First-principles data

When the gas-phase dissociation TiCl3(NH2)⁻ → TiCl3⁻ + NH2 is calculated with ωB97M-V//ωB97X-D3(BJ) (remark: not checked against measurements; unsure, as CCSD(T) disagrees), the dissociation energy at 0 K is 3.47 eV.
We ran ωB97M-V//ωB97X-D3(BJ) on the gas-phase dissociation AlH2(NHMe)⁻ → AlH(NHMe)⁻ + H (remark: not checked against measurements; the ion is at best metastable) and found that its dissociation energy at 0 K is 2.40 eV.
We ran ωB97M-V//ωB97X-D3(BJ) on the gas-phase dissociation AlH(nBu)⁺ → AlH + nBu⁺ (rearranged) (remark: not checked against measurements) and found that its dissociation energy at 0 K is 2.79 eV.
We ran ωB97M-V//ωB97X-D3(BJ) on the gas-phase dissociation SnH3(NCO)⁺ → SnH2(NCO)⁺ + H (remark: not checked against measurements) and found that its dissociation energy at 0 K is 0.82 eV.
We ran ωB97M-V//ωB97X-D3(BJ) on RhFCl⁻(g) → RhCl(g) + F⁻(g) (remark: not checked against measurements) and found that its dissociation energy at 0 K is 3.53 eV.
We ran ωB97M-V//ωB97X-D3(BJ) on the gas-phase dissociation MoCl5(OMe2)⁺ → MoCl5⁺ + Me2O (remark: not checked against measurements; far from the other functionals) and found that its dissociation energy at 0 K is 1.20 eV.
When the dissociation of gas-phase SiF₃(OH)⁺ into SiF₂(OH)⁺ and F is calculated with ωB97M-V//ωB97X-D3(BJ) (remark: not checked against measurements), the dissociation energy at 0 K is 2.41 eV.
We ran ωB97M-V//ωB97X-D3(BJ) on the WBr₄ + Cl⁺ dissociation channel of isolated WClBr₄⁺ (remark: not checked against measurements; far from the other functionals) and found that its dissociation energy at 0 K is 6.95 eV.
When the gas-phase dissociation SiH2(iPr)⁻ → SiH(iPr) + H⁻ is calculated with ωB97M-V//ωB97X-D3(BJ) (remark: not checked against measurements), the dissociation energy at 0 K is 3.28 eV.
We ran ωB97M-V//ωB97X-D3(BJ) on the gas-phase reaction NiCl(NH₂)⁻ → Ni(NH₂)⁻ + Cl (remark: not checked against measurements; a ground state's spin is unsure) and found that its dissociation energy at 0 K is 5.53 eV.
When the Zr(NH₂)₂ + Cl⁺ dissociation channel of isolated ZrCl(NH₂)₂⁺ is calculated with ωB97M-V//ωB97X-D3(BJ) (remark: not checked against measurements; a ground state's spin is unsure; spin-contaminated), the dissociation energy at 0 K is 12.04 eV.
When the dissociation of PbCl⁻ into Pb⁻ and Cl in the gas phase is calculated with ωB97M-V//ωB97X-D3(BJ) (remark: not checked against measurements), the dissociation energy at 0 K is 4.07 eV.
We ran ωB97M-V//ωB97X-D3(BJ) on the gas-phase dissociation Rh(C5Me5)⁺ → Rh⁺ + C5Me5 (remark: not checked against measurements; an atom's spin-orbit lowering may be too small) and found that its dissociation energy at 0 K is 4.58 eV.
We ran ωB97M-V//ωB97X-D3(BJ) on the gas-phase dissociation InMeI⁺ → InI + CH3⁺ (remark: not checked against measurements) and found that its dissociation energy at 0 K is 3.77 eV.
We ran ωB97M-V//ωB97X-D3(BJ) on the gas-phase dissociation LaCl3(NCMe)⁻ → LaCl2(NCMe)⁻ + Cl (NCMe: acetonitrile) (remark: not checked against measurements) and found that its dissociation energy at 0 K is 4.51 eV.
We ran ωB97M-V//ωB97X-D3(BJ) on WF₄(OH)⁻(g) → WF₃(OH)(g) + F⁻(g) (remark: not checked against measurements; a ground state's spin is unsure) and found that its dissociation energy at 0 K is 3.38 eV.
We ran ωB97M-V//ωB97X-D3(BJ) on the gas-phase dissociation Mo(NtBu)(NH2)2⁻ → Mo(NtBu)(NH2) + NH2⁻ (remark: not checked against measurements) and found that its dissociation energy at 0 K is 3.59 eV.
When the gas-phase dissociation CH2ClBr⁻ (in loosely held pieces) → CH2Br⁻ + Cl is calculated with ωB97M-V//ωB97X-D3(BJ) (remark: not checked against measurements), the dissociation energy at 0 K is 3.40 eV.
When the dissociation of gas-phase SiH₂FCl⁺ into SiH₂Cl⁺ and F is calculated with ωB97M-V//ωB97X-D3(BJ) (remark: not checked against measurements), the dissociation energy at 0 K is 2.81 eV.
When the gas-phase dissociation In(NMe2)2⁺ → In(NMe2) + NMe2⁺ is calculated with ωB97M-V//ωB97X-D3(BJ) (remark: not checked against measurements; a ground state's spin is unsure; the ion is taken intact, though it has a lower isomer), the dissociation energy at 0 K is 3.04 eV.
When the gas-phase dissociation WF6(NHMe2)⁺ (in loosely held pieces) → WF5(NHMe2) + F⁺ is calculated with ωB97M-V//ωB97X-D3(BJ) (remark: not checked against measurements), the dissociation energy at 0 K is 12.64 eV.
We ran ωB97M-V//ωB97X-D3(BJ) on the gas-phase dissociation HfF4(SMe2)⁺ (in loosely held pieces) → HfF3(SMe2)⁺ + F (remark: not checked against measurements) and found that its dissociation energy at 0 K is 3.61 eV.
We ran ωB97M-V//ωB97X-D3(BJ) on the gas-phase dissociation Hnacnac⁺ → nacnac + H⁺ (parent molecule: N,N'-dimethyl-2,4-pentanediimine (enamine), nacnac: the neutral radical of the N,N'-dimethyl-2,4-pentanediiminato ligand) (remark: not checked against measurements) and found that its dissociation energy at 0 K is 10.47 eV.
We ran ωB97M-V//ωB97X-D3(BJ) on the gas-phase dissociation InH2(tBu)⁺ → InH2⁺ + tBu (remark: not checked against measurements) and found that its dissociation energy at 0 K is 1.34 eV.
We ran ωB97M-V//ωB97X-D3(BJ) on the dissociation of rearranged CrO₂I₂⁺ into CrO₂I and I⁺ in the gas phase (remark: not checked against measurements; unsure, as CCSD(T) disagrees; the double hybrid and the other functionals disagree; includes a large, rough spin-orbit shift) and found that its dissociation energy at 0 K is 2.40 eV.
We ran ωB97M-V//ωB97X-D3(BJ) on the gas-phase reaction Ru(OH)₂⁻ → Ru(OH)⁻ + OH (remark: not checked against measurements; a ground state's spin is unsure) and found that its dissociation energy at 0 K is 4.60 eV.
When the gas-phase dissociation SeCl(NH2)⁻ (in loosely held pieces) → SeCl + NH2⁻ is calculated with ωB97M-V//ωB97X-D3(BJ) (remark: not checked against measurements), the dissociation energy at 0 K is 3.67 eV.
When the gas-phase dissociation MnO2F⁻ → MnOF⁻ + O is calculated with ωB97M-V//ωB97X-D3(BJ) (remark: not checked against measurements; unsure, as CCSD(T) disagrees; the double hybrid and the other functionals disagree; a ground state's spin is unsure), the dissociation energy at 0 K is 4.40 eV.
When the gas-phase dissociation Si(tBu)F2⁻ → Si(tBu)F + F⁻ is calculated with ωB97M-V//ωB97X-D3(BJ) (remark: not checked against measurements), the dissociation energy at 0 K is 3.59 eV.
When the gas-phase dissociation Hf(vinyl)(OMe)3⁻ → Hf(OMe)3⁻ + C2H3 is calculated with ωB97M-V//ωB97X-D3(BJ) (remark: not checked against measurements; the ion is at best metastable), the dissociation energy at 0 K is 2.83 eV.
When the gas-phase dissociation MnMe(CO)4⁻ → MnMe(CO)3⁻ + CO is calculated with ωB97M-V//ωB97X-D3(BJ) (remark: not checked against measurements; the double hybrid and the other functionals disagree), the dissociation energy at 0 K is 1.52 eV.
When the gas-phase dissociation RhCp(NH3)⁺ → Rh(NH3)⁺ + Cp is calculated with ωB97M-V//ωB97X-D3(BJ) (remark: not checked against measurements), the dissociation energy at 0 K is 3.55 eV.